First-principles data

CsUZrTe5 (Pmma, no. 51), point defect v(Cs)[0], 32-atom cell, from the pure elements
functional: SevenNet-0 (machine-learned potential)
energy of formation: 2.34 eV

HfTaVC2 (R3m, no. 160), point defect Va(Hf)[0], 35-atom cell, from the pure elements
functional: optB86b-vdW
remark: doubtful: it includes the strain energy of another functional's geometry
energy of formation: 5.26 eV

ordered Ga0.4Al0.6Sb (I-4m2, no. 119), point defect Sb(i)[0], 30-atom cell, from the pure elements
functional: MACE-MPA-0 (machine-learned potential)
energy of formation: 2.63 eV

In3Al3N5P (Cm, no. 8), point defect v(N)[0] (site 1 of 5), 36-atom cell, from the pure elements
functional: HSE06
remark: doubtful: it includes the strain energy of another functional's geometry
energy of formation: 2.66 eV

Sr2Pd4Sn3As (P-4m2, no. 115), point defect v(Sn)[0] (5-fold site), 30-atom cell, from the pure elements
functional: PBEsol
remark: doubtful
energy of formation: 2.24 eV

LiBaSb (P63/mmc, no. 194), point defect v(Ba)[0], 24-atom cell, from the pure elements
functional: LDA
remark: doubtful: it includes the strain energy of another functional's geometry
energy of formation: 3.99 eV

SrCo2Ga3 (Cmcm, no. 63), point defect Co(i)[0], 24-atom cell, from the pure elements
functional: PBEsol
energy of formation: 2.37 eV

Hf3Zr3VBi2 (P31m), neutral Zr-on-Bi antisite, 27-atom cell, from the pure elements
functional: HSE06
remark: doubtful: it includes the strain energy of another functional's geometry
energy of formation: 2.64 eV

Nb2VAu2 (I4/mmm, no. 139), point defect Nb(Au)[0], 25-atom cell, from the pure elements
functional: optPBE-vdW
remark: doubtful: it includes the strain energy of another functional's geometry
energy of formation: 1.00 eV

Hf3TiC4 (Pmmm), neutral Hf vacancy (site 2 of 2), 32-atom cell, from the pure elements
functional: PBEsol
energy of formation: 9.50 eV

Zn2SeTe (Pmm2), neutral Se vacancy (site 2 of 2), 24-atom cell, from the pure elements
functional: PBEsol
energy of formation: 3.41 eV

SmBi2O4Br (P4/mmm), neutral Br vacancy, 32-atom cell, from the pure elements
functional: r²SCAN
energy of formation: 2.63 eV

ZrS2I2 (C2/m, no. 12), point defect Zr(S)[0] (site 1 of 2), 30-atom cell, from the pure elements
functional: r²SCAN
remark: doubtful: it includes the strain energy of another functional's geometry
energy of formation: 0.94 eV

NbV2 (Fd-3m), neutral Nb vacancy, 24-atom cell, Nb-rich
functional: r²SCAN
energy of formation: 5.57 eV

Ga2NAs (R3m), neutral As vacancy, 28-atom cell, from the pure elements
functional: TPSS
remark: doubtful: it includes the strain energy of another functional's geometry
energy of formation: -0.06 eV

TiTaMo4 (Cmmm, no. 65), point defect v(Mo)[0] (site 2 of 2), 36-atom cell, from the pure elements
functional: SOGGA
remark: doubtful: it includes the strain energy of another functional's geometry
energy of formation: 4.18 eV